Q: What does PBEsol ΔSCF on r2SCAN+rVV10 geometries give for an Al atom (bonded to C and 2 Cl, and to Ni of the surface) of intact adsorbed AlMeCl2 on bare NiAl(110) (coverage 1.08 per nm²) (remark: its lab check passed, but had no case like this)?
A: The core-level Al 2p3/2 binding-energy shift (relative to the substrate's own line) is 0.80 eV.

Q: What does RPBE ΔSCF on r2SCAN+rVV10 geometries give for an Al atom (in CH3Al; bonded to C, and to 4 Mo of the surface) of reacted AlHMe2 (split into CH3Al (on Mo), H (on Mo) and CH3 (on Mo)) on clean (110) surface of molybdenum (coverage 0.89 per nm²) (remark: not checked against measurements; other products may be lower)?
A: The core-level Al 2p3/2 binding-energy shift (relative to Al bonded to H and 2 C in gaseous AlHMe2, after adding the adsorbate-free surface's work function) is -3.34 eV.

Q: What does PBEsol ΔSCF on r2SCAN+rVV10 geometries give for a surface Al atom (bonded to 5 O; 0.7 Å below the adsorbate-free surface's top heavy atom) beside reacted AlEt3 (split into C2H5Al (on O) and 2 × C2H5 (on Al)) on bare alpha-Al2O3 (0001) (coverage 0.73 per nm²) (remark: its lab check passed, but had no case like this; other products may be lower)?
A: The core-level Al 2p3/2 binding-energy shift (relative to the substrate's own line) is 0.01 eV.

Q: What does r2SCAN ΔSCF on r2SCAN+rVV10 geometries give for an Al atom (bonded to 2 C, and to 2 Ru of the surface) of intact adsorbed AlHMe2 on RuAl(110) (clean surface) (coverage 1.00 per nm²) (remark: its lab check passed, but had no case like this; partly dissociated, with a bond stretched by over 18%; at best metastable, as a reacted form is lower)?
A: The core-level Al 2p3/2 binding-energy shift (relative to the substrate's own line) is 0.19 eV, the initial-state part of the Al 2p3/2 shift (relative to the substrate's own line) is -0.14 eV and the final-state (screening) part of the Al 2p3/2 shift (relative to the substrate's own line) is 0.33 eV.

Task: estimate the PBEsol ΔSCF on r2SCAN+rVV10 geometries result for a surface Al atom (bonded to 3 N, and to O of the adsorbate; level with the adsorbate-free surface's top heavy atom; one of 2 alike) beside reacted HCOOH (split into CHO2 (on Al) and H (on N)) on bare AlN(10-10) (coverage 1.08 per nm²) (remark: its lab check passed, but had no case like this; other products may be lower).
Answer: core-level Al 2p3/2 binding-energy shift (relative to the substrate's own line) 0.41 eV

Task: estimate the HSE06 ΔSCF on r2SCAN+rVV10 geometries result for an Al atom (bonded to 3 C) of gaseous tris(tert-butyl)aluminium (Al(tBu)3) (isolated molecule) (remark: its lab check passed, but lacked some of these elements).
Answer: core-level Al 2p3/2 binding-energy shift (relative to Al bonded to 3 Cl in gaseous AlCl3) -3.99 eV

Q: What does r2SCAN ΔSCF on r2SCAN+rVV10 geometries give for an Al atom (bonded to 2 C and Cl, and to O of the surface) of intact adsorbed AlMe2Cl on silanol-terminated SiO2 (α-cristobalite, (101) face) with 4.9 single ≡Si–OH sites per nm² (coverage 0.61 per nm²) (remark: not checked against measurements)?
A: The core-level Al 2p3/2 binding-energy shift (relative to Al bonded to 2 C and Cl in gaseous AlMe2Cl) is -1.21 eV, the initial-state part of the Al 2p3/2 shift (relative to Al bonded to 2 C and Cl in gaseous AlMe2Cl) is -0.42 eV and the final-state (screening) part of the Al 2p3/2 shift (relative to Al bonded to 2 C and Cl in gaseous AlMe2Cl) is -0.79 eV.

Task: estimate the PBEsol ΔSCF on r2SCAN+rVV10 geometries result for an Al atom (bonded to O and 2 C, and to Si and 2 Ti of the surface) of intact adsorbed AlMe2(OiPr) on clean C54-TiSi2(001) (coverage 0.64 per nm²) (remark: not checked against measurements; the thin slab distorts; the surface is metastable, as it has a lower form; a bond of the surface opens).
Answer: core-level Al 2p3/2 binding-energy shift (relative to Al bonded to O and 2 C in gaseous AlMe2(OiPr), after adding the adsorbate-free surface's work function) -1.91 eV